AgCo₄Ir (P3m1, no. 156) was studied in MACE-MPA-0 (machine-learned potential), where its lowest optical phonon at the zone centre (negative if imaginary) equals 43.24 cm⁻¹.

Nb₂Os₃Sn₂ (R3m, no. 160) was studied in PET-OMat-S (machine-learned potential), where its bulk modulus equals 206 GPa.

Within GGA-PBEsol, V3Mo2 (R-3m) (+3% uniaxial strain along [11-20]) is found to have a volume of 13.9 Å³/atom.

Within RPA@r2SCAN, Mo2CrTiN4 (P-3m1) is found to have an energy of formation of -0.73 eV/atom.

AgAuPd₂W₂ (Imma, no. 74) (P = 12 GPa) was studied in GGA-PBEsol, where its volume equals 14.8 Å³/atom.

BMn₂ (I4/mcm, no. 140) ([100] axis strained uniaxially by +1.5%) was studied in WC, where its density of states within about 0.2 eV of the Fermi level equals 0.808 states/eV per atom.

CaO₃Ti (I4/m, no. 87) was studied in HSE, where its calculated band gap equals 5.15 eV. Measurements on CaO3Ti (Pnma) find a band gap of 3.6 eV (approximate).

Cd₃Pd₄ (R-3, no. 148) was studied in HSE, where its density of states within about 0.4 eV of the Fermi level equals 0.295 states/eV per atom.